Crystal & Case & Method & Remark & Result \\
\hline
the fcc Ir(111) / 4 atomic planes of CsCl-type NiAl(110) / fcc Ir(111) junction & listed from the bottom up, matched at 13:7:13 surface cells, strained by up to 1.8%, close-packed rows parallel, the two leads twinned & PBEsol+SOC + Landauer transport & the same calculation in r2SCAN missed its lab check on sharp joins of pure metals; an idealized interface & specific resistance 1.34 fΩ m²; average reflection probability R 71.1 %; Landauer conductance per unit area 0.5299 ×10¹⁵ S/m² \\
vitreous HfO2 & one He atom, most stable site in a single supercell, center 2.13 Å from the nearest unperturbed host atom, shortest guest–host distance d(He–O) = 2.24 Å & r2SCAN on r2SCAN+rVV10 geometries & not checked against measurements; a learned potential made the glass & incorporation energy relative to the isolated gas species (negative if bound) 0.66 eV \\
polar orthorhombic (Pca21) Hf0.5Zr0.5O2 with Ga on 12.5% of the cation sites and compensating vacancies on 3.12% of the O sites & stress-free, one quasi-random Hf14Zr14Ga4O62 cell, lowest unconstrained path found for polarization reversal in 32 formula units & r2SCAN+rVV10 & not checked against measurements & activation barrier for ferroelectric switching 64.1 meV per formula unit \\
c-silicon & Te-vacancy complex, spin state with total moment 1 μB for defect charge +1 and 2 μB for defect charge 0 & DD-r2SCAN & the spin is unsure & mass-weighted displacement ΔQ between charge states +1 and 0 3.40 amu^½ Å; ΔR_max between charge states +1 and 0 0.26 Å \\
wurtzite-type GaN with dysprosium substituted on 33.3% of the cation sites & relaxed lattice parameters and positions (zero stress), one Ga32Dy16N48 SQS, no configurational averaging & PBEsol & not checked against measurements & lattice constant a 3.395 Å; unit-cell parameter c 5.313 Å \\
wurtzite AlN with P on 2.08% of the anion sites & stress-free, Al48PN47 cell & r2SCAN+rVV10 & not checked against measurements & lattice constant a 3.119 Å; unit-cell parameter c 4.999 Å \\
amorphous SiO2 with 4.1 Si-CH3 per nm² & C atom (in a molecule with no bond to the surface; bonded to H, 2 C and Hf; one of 5 alike) of intact adsorbed HfCp(NMe2)3, coverage 0.69 per nm² & HSE06 ΔSCF on r2SCAN+rVV10 geometries & its lab check passed, but had no case like this; one small patch, and a learned potential made the glass & C 1s core ionization energy (relative to the vacuum level of the surface with no adsorbate, calibrated using one experimental peak) 289.28 eV \\
CH3CH2CH2* → CH3CHCH2* + H* on W(110) & - & r2SCAN+rVV10//rev-vdW-DF2 & not checked against measurements & ΔE_r (each adsorbed species calculated separately) -0.73 eV \\